First-principles data

clean Si(100)-p(2×2) (buckled dimers) + 3.4 HF/nm², recoil ejection of F from the surface, T = 0 K, cell area A = 1.18 nm², E_recoil = 6.819 eV, outward and ⊥ surface, outermost F bound to 1 surface Si, single trajectory
functional: r2SCAN molecular dynamics
atomic-sphere-projected spin magnetic moment of the fluorine at 6.76 fs into the trajectory: 0.00 μB
atomic-sphere-projected spin magnetic moment of the fluorine at 14.87 fs into the trajectory: 0.00 μB
atomic-sphere-projected spin magnetic moment of the fluorine at 23.87 fs into the trajectory: 0.00 μB
atomic-sphere-projected spin magnetic moment of the fluorine at 35.87 fs into the trajectory: 0.46 μB
atomic-sphere-projected spin magnetic moment of the fluorine at 50.87 fs into the trajectory: 0.54 μB
atomic-sphere-projected spin magnetic moment of the fluorine at 67.37 fs into the trajectory: 0.56 μB